Calculated properties

r²SCAN+rVV10 run on silicon monotelluride (R3̄m, no. 166) finished: layer strain upon isolation from the bulk = -1.6 %, repeat distance per layer in the bulk = 3.99 angstrom, distance of closest approach between atoms of different layers = 2.70 angstrom